Computed values

Q: What does DFT (r2SCAN) give for the Al_Hf–S_O complex in baddeleyite-type hafnium dioxide (remark: the host may rearrange around Al_Hf–S_O(+5); Al_Hf–S_O(+5) may not be converged; a level of Al_Hf–S_O may be missing)?
A: The metastable transition level above valence band (+5/+4) is 0.55 eV.